{"formula": "trigonal MgCd7S6Se2", "sg": "No. 156", "xc": "r²SCAN", "CBM effective mass [m_0]": 0.15}
{"formula": "monoclinic LiNiP2O7", "sg": "No. 5", "case": "ε_biax = +1.6% in the (100) plane, all other strains zero", "xc": "HSEsol", "total magnetic moment per atom [μB per atom]": 0.09}